{"compound": "Cd16Mg8S7Se16Te", "space_group": "No. 6", "method": "HSEsol", "calculated Eg (with SOC) [eV]": 2.11, "theoretical density [g/cc]": 4.73, "formation energy ΔEcp relative to the most competing phases [meV atom⁻¹]": 48}
{"compound": "La16Bi15GaO48", "space_group": "R3", "method": "B3LYP", "calculated Eg (with SOC) [eV]": 4.05, "theoretical density [g/cc]": 6.39, "formation energy ΔEcp relative to the most competing phases [meV atom⁻¹]": 119}
{"compound": "Al4Cu4MoO32S7", "space_group": "No. 8", "method": "r2SCANh", "calculated Eg (with SOC) [eV]": 2.76, "theoretical density [g/cc]": 3.22, "formation energy ΔEcp relative to the most competing phases [meV atom⁻¹]": 46}
{"compound": "Ga8Gd7O24Y", "space_group": "No. 8", "method": "HSE", "calculated Eg (with SOC) [eV]": 5.72}